{"compound": "MoIr", "space_group": "Amm2, No. 38", "method": "DFT-r2SCAN", "density of states within about 0.2 eV of the Fermi energy [states/eV per atom]": 0.702}
{"compound": "YScAgIn", "space_group": "F-43m, No. 216", "method": "DFT (LDA)", "density of states within about 0.2 eV of the Fermi energy [states/eV per atom]": 0.978, "mean Fermi speed [10⁵ m/s]": 2.106}
{"compound": "TmBi2O4Br", "space_group": "P4/mmm, No. 123", "system": "+1.5% (001) biaxial strain", "method": "DFT (LDA)", "density of states within about 0.2 eV of the Fermi energy [states/eV per atom]": 0.927, "spin polarisation near the Fermi level [%]": -100, "largest local spin magnetic moment μ_spin [Bohr magnetons]": 1.809}
{"compound": "ZrTaP", "space_group": "P-62m, No. 189", "method": "AM05", "density of states within about 0.2 eV of the Fermi energy [states/eV per atom]": 0.843}
{"compound": "RhPt3", "space_group": "P4/mmm, No. 123", "method": "DFT-r2SCAN", "density of states within about 0.2 eV of the Fermi energy [states/eV per atom]": 1.834, "Drude ħω_p (rms average over x, y and z) [eV]": 7.534, "bare in-plane plasma frequency ω_p,ab [eV]": 7.803, "unscreened plasma frequency along c [eV]": 6.965, "directionally averaged resistivity–mean free path product [10⁻¹⁶ Ω m²]": 3.960, "basal-plane ρλ [10⁻¹⁶ Ω m²]": 3.717}
{"compound": "Cu2NiSn", "space_group": "P4/mmm, No. 123", "method": "BLYP", "density of states within about 0.2 eV of the Fermi energy [states/eV per atom]": 0.485, "mean Fermi speed [10⁵ m/s]": 6.627}
{"compound": "NiAu", "space_group": "P4/nmm", "system": "at 6 GPa", "method": "DFT-r2SCAN", "density of states within about 0.2 eV of the Fermi energy [states/eV per atom]": 0.707, "mean Fermi speed [10⁵ m/s]": 3.350, "spin polarisation near the Fermi level [%]": -61.16, "largest local spin magnetic moment μ_spin [Bohr magnetons]": 0.668}
{"compound": "ScPtLi2", "space_group": "P4/mmm, No. 123", "system": "at 10 GPa", "method": "AM05", "density of states within about 0.2 eV of the Fermi energy [states/eV per atom]": 0.548, "mean Fermi speed [10⁵ m/s]": 4.350}
{"compound": "K2AuBr2Cl2", "space_group": "Cmmm, No. 65", "system": "-1% (001) biaxial strain", "method": "DFT-PBEsol", "density of states within about 0.2 eV of the Fermi energy [states/eV per atom]": 0.405, "energy relative to the unstrained structure [meV per atom]": 0.526, "⟨σ_∥⟩ (tension positive) [GPa]": -0.332}
{"compound": "TaPdCu4", "space_group": "F-43m, No. 216", "method": "DFT (LDA)", "density of states within about 0.2 eV of the Fermi energy [states/eV per atom]": 0.567}
{"compound": "AuCu", "space_group": "P-6m2, No. 187", "method": "DFT-r2SCAN", "density of states within about 0.2 eV of the Fermi energy [states/eV per atom]": 0.284, "mean Fermi speed [10⁵ m/s]": 11.82}
{"compound": "Ba2As", "space_group": "I4/mmm, No. 139", "system": "-1.5% (100) biaxial strain", "method": "DFT-PBEsol", "density of states within about 0.2 eV of the Fermi energy [states/eV per atom]": 0.614, "energy relative to the unstrained structure [meV per atom]": 4.152, "⟨σ_∥⟩ (tension positive) [GPa]": -1.262}
{"compound": "rock-salt indium phosphide", "system": "-2.25% uniaxial strain parallel to [111]", "method": "optB86b-vdW", "density of states within about 0.2 eV of the Fermi energy [states/eV per atom]": 0.544, "mean Fermi speed [10⁵ m/s]": 7.181, "energy relative to the unstrained structure [meV per atom]": 3.036, "stress along the uniaxial loading direction (positive for tension) [GPa]": -1.943}
{"compound": "ZrNbW2N2", "space_group": "Amm2", "method": "DFT-HSE06", "density of states within about 0.2 eV of the Fermi energy [states/eV per atom]": 0.450}
{"compound": "Pt3B2", "space_group": "R-3c, No. 167", "method": "DFT (LDA)", "density of states within about 0.2 eV of the Fermi energy [states/eV per atom]": 0.143}
{"compound": "PbSiGe2", "space_group": "C2/m, No. 12", "method": "DFT-HSE06", "density of states within about 0.2 eV of the Fermi energy [states/eV per atom]": 0.026}
{"compound": "Ta4Nb5", "space_group": "P-3m1, No. 164", "system": "using the Ta4W5 cell parameters", "method": "DFT-PBEsol", "density of states within about 0.2 eV of the Fermi energy [states/eV per atom]": 1.236}
{"compound": "AuAlF6", "space_group": "R-3, No. 148", "system": "using the CuAlF6 cell parameters", "method": "SOGGA11", "remark": "doubtful: a missing or small moment may come from starting with too little spin, or none", "density of states within about 0.2 eV of the Fermi energy [states/eV per atom]": 1.315}
{"compound": "Sc2HfCu", "space_group": "P4/mmm", "system": "+1% uniaxial strain along [001], other dimensions held", "method": "DFT-PBEsol", "density of states within about 0.2 eV of the Fermi energy [states/eV per atom]": 1.019, "mean Fermi speed [10⁵ m/s]": 2.806, "energy relative to the unstrained structure [meV per atom]": 0.760, "stress along the uniaxial loading direction (positive for tension) [GPa]": 1.271}
{"compound": "ZrCdZn2", "space_group": "F-43m, No. 216", "method": "vdW-DF3-opt1", "density of states within about 0.2 eV of the Fermi energy [states/eV per atom]": 0.386, "mean Fermi speed [10⁵ m/s]": 4.675}
{"compound": "A15 niobium-germanium", "space_group": "Pm-3n, No. 223", "system": "-0.75% uniaxial strain parallel to [110]", "method": "r2SCAN+SOC", "density of states within about 0.2 eV of the Fermi energy [states/eV per atom]": 1.279, "energy relative to the unstrained structure [meV per atom]": -0.817, "stress along the uniaxial loading direction (positive for tension) [GPa]": -0.367}
{"compound": "Zr2Mo3Ir", "space_group": "R-3m", "system": "+1.5% shear strain between [11-20] and [1-100]", "method": "DFT-PBEsol", "density of states within about 0.2 eV of the Fermi energy [states/eV per atom]": 0.763, "energy relative to the unstrained structure [meV per atom]": 0.855, "shear stress σ_s [GPa]": 1.033}
{"compound": "B1 zinc sulfide", "method": "optB88-vdW", "density of states within about 0.2 eV of the Fermi energy [states/eV per atom]": 0.267, "mean Fermi speed [10⁵ m/s]": 3.400}
{"compound": "HfTa2NbC4", "space_group": "Pmmm, No. 47", "system": "using the VTa2NbC4 cell parameters", "method": "SG4", "density of states within about 0.2 eV of the Fermi energy [states/eV per atom]": 0.291}